DFT results

formula & symmetry & case & method & ΔE_sub [eV] \\
\hline
Nb3B2 & P4/mbm, tetragonal & W incorporated on the Nb sublattice (WNb) (6-fold site), 1 of 18 replaced & DFT (PBE) & 0.49 \\
SiSn & R3m & As substituting for Sn (next to 4 Sn), 1 in 16 & MACE-MPA-0 (machine-learned potential) & -0.32 \\